Formula & Symmetry & Functional & Result \\
\hline
low-cristobalite GaPO$_{4}$ & - & the Bethe-Salpeter equation (on r²SCAN's bands) & lowest singlet exciton binding energy from the Bethe–Salpeter equation 1.075 eV; energy of the first bright exciton relative to the lowest singlet exciton 706 meV; total oscillator strength per unit volume of the lowest-energy bright exciton 0.96 per nm³; exciton singlet–triplet splitting 257.1 meV \\
Hg$_{2}$Zn$_{2}$(SO$_{4}$)$_{3}$ & C2/c, #15 & the Bethe-Salpeter equation (on r²SCAN's bands) & lowest singlet exciton binding energy from the Bethe–Salpeter equation 1.077 eV; energy of the first bright exciton relative to the lowest singlet exciton 0.000 meV; energy spacing from the lowest singlet exciton (S$_{1}$) to the first nondark one 0.000 meV; total oscillator strength per unit volume of the lowest-energy bright exciton 1.39 per nm³; oscillator strength of the first bright exciton along its strongest polarization direction 4.2 per nm³; exciton singlet–triplet splitting 898.0 meV \\
KNa$_{2}$H$_{3}$ & P-3m1, #164 & the Bethe-Salpeter equation (on r²SCAN's bands) & lowest singlet exciton binding energy from the Bethe–Salpeter equation 0.943 eV; energy of the first bright exciton relative to the lowest singlet exciton 0.000 meV; energy spacing from the lowest singlet exciton (S$_{1}$) to the first nondark one 0.000 meV; total oscillator strength per unit volume of the lowest-energy bright exciton 4.67 per nm³; oscillator strength of the first bright exciton along its strongest polarization direction 7.0 per nm³; exciton singlet–triplet splitting 355.4 meV \\
AlGeS$_{3}$ & R-3, #148 & the Bethe-Salpeter equation (on r²SCAN's bands) & lowest singlet exciton binding energy from the Bethe–Salpeter equation 0.458 eV; exciton singlet–triplet splitting 190.6 meV \\